When a neutral Bi vacancy in a sheet of NiBi2F8 (33-atom cell) is calculated with BEEF-vdW (remark: doubtful), the ionization energy is 8.15 eV.
When the CdSbSe$_2$I(100) surface (C2/m, No. 12) (13.5 Å film) is calculated with HSE06, the ionization energy is 5.72 eV.
We ran HSEsol on the MgInBr$_3$(010) surface (Pnma, No. 62) (3.9 Å film) and found that its ionization energy is 6.79 eV.
When the silver selenide(010) surface (Pnma, No. 62) (9.6 Å film) is calculated with r²SCAN+D3(BJ)-ATM, the ionization energy is 5.56 eV.
We ran HSE12 on the (110) surface of Si4C3Ge (Pmc21) (8.6 Å film) and found that its ionization energy is 5.73 eV.
We ran r²SCAN+rVV10 on the LiAgC$_2$(11-20) surface (P-6m2, No. 187) (9.4 Å film) and found that its ionization energy is 6.02 eV.
When a sheet of ZrSn2S5Se (Cm) (2 layers) is calculated with HSE06+D3, the ionization energy is 6.74 eV.
We ran r2SCAN on the LiFeO$_3$(100) surface (Pnna, No. 52) (9.5 Å film) (remark: not the ground state) and found that its ionization energy is 7.06 eV.
When a sheet of MgSnSi2O6 (R3) (2 layers) is calculated with HSEsol (remark: doubtful), the ionization energy is 4.26 eV.
Experimentally, In2O3 (Ia-3) has an ionisation energy of 8.15 eV. When the (11-20) surface of In2O3 (R-3) (8.3 Å film) is calculated with HSE06, the ionization energy is 7.62 eV.
When GaP (F-43m) is measured, the ionisation energy is 5.65 eV ((100) face, cleaned and annealed surface, UV photoemission). We ran HSE06 on the (100) surface of GaP (P42/mnm) (13.3 Å film) and found that its ionization energy is 5.86 eV.
We ran PBEsol on the LaFeF$_6$(001) surface (Fm-3m, No. 225) (12.8 Å film) and found that its ionization energy is 6.63 eV.
When the magnesium germanium nitride(001) surface (P2$_1$/c, No. 14) (8.3 Å film) is calculated with HSE12, the ionization energy is 5.82 eV.
We ran LDA on the Na$_5$InO$_4$(010) surface (Pmmn, No. 59) (11.4 Å film) and found that its ionization energy is 3.95 eV.
We ran PBEsol on a two-dimensional structure of InGaCl$_6$ and found that its ionization energy is 7.98 eV.
We ran PBEsol on the silver aluminium selenide(101) surface (P4$_2$/m, No. 84) (8.6 Å film) and found that its ionization energy is 5.82 eV.
We ran r²SCAN+D4 on the NaBeP(100) surface (P4/nmm, No. 129) (5.6 Å film) and found that its ionization energy is 3.90 eV.
We ran HSE06 on the InAl$_2$P$_2$As(10-10) surface (P6$_3$mc, No. 186) (6.9 Å film) and found that its ionization energy is 5.35 eV.
We ran HSE12s on the CdGaSbTe(11-20) surface (R3m, No. 160) (8.8 Å film) and found that its ionization energy is 5.37 eV.
We ran mTASK on a two-dimensional structure of Mo$_2$STe$_3$ (Pmn2$_1$, No. 31) (2 layers) (remark: doubtful) and found that its ionization energy is 3.99 eV.
We ran r2SCAN on the RbNa$_4$I$_5$(010) surface (C2/m, No. 12) (6.9 Å film) and found that its ionization energy is 5.53 eV.
When the (101) surface of BaPbCl4 (P4/mmm) (4.1 Å film) is calculated with r2SCAN, the ionization energy is 7.17 eV.
When the ferroelectric orthorhombic zirconium dioxide(110) surface (3.6 Å film) is calculated with LDA, the ionization energy is 6.26 eV.
We ran HSE06 on a (001) film of CaMgS2 (about 8 Å thick (on the ordered crystal's own axes), with Mn for the outermost Mg) and found that its ionization energy is 5.17 eV.
When a film, in (10-10) orientation, of beryllium nitride (about 7 Å thick, with Zn for the outermost Be) is calculated with LDA, the ionization energy is 4.68 eV.
We ran optB88-vdW on a two-dimensional structure of Hf$_4$ZrS$_4$Se$_6$ (Cm, No. 8) (1 layer) and found that its ionization energy is 6.09 eV.
When the Cd$_4$S$_3$Se(110) surface (Pmn2$_1$, No. 31) (10.9 Å film) is calculated with vdW-DF2, the ionization energy is 6.25 eV.
When the CdZn$_4$S$_5$(100) surface (Imm2, No. 44) (7.7 Å film) is calculated with LDA, the ionization energy is 6.31 eV.
When the (11-20) surface of YAlCO (R-3m) (6.9 Å film) is calculated with r²SCAN+D3(BJ)-ATM, the ionization energy is 3.50 eV.
When the (110) surface of Cs5F4Cl (C2/m) (8.1 Å film) is calculated with HISS, the ionization energy is 6.75 eV.
When a two-dimensional structure of MoSSe (Pmmn, No. 59) (4 layers) is calculated with r²SCAN+D3(BJ), the ionization energy is 5.31 eV.
When the ZnGaBi(110) surface (F-43m, No. 216) (4.6 Å film) is calculated with r2SCAN, the ionization energy is 4.24 eV.